W₃Ta₂MoAl₂ in Pm; r²SCAN; a-axis lattice constant 5.002 Å; length of lattice vector b 5.050 Å; c-axis length 5.044 Å; ρ 13.86 g/cm3; average nearest-neighbor distance 2.583 Å; β (conventional cell) 90.07 °
MnGe2 in I4/mmm; HSE06 (remark: doubtful); VRH shear modulus G 26.07 GPa; Young's modulus (Voigt–Reuss–Hill average) 68.56 GPa; elastic stiffness coefficient c11 83.55 GPa; elastic stiffness coefficient c12 37.26 GPa; elastic stiffness coefficient c13 48.98 GPa; elastic stiffness coefficient c33 141.2 GPa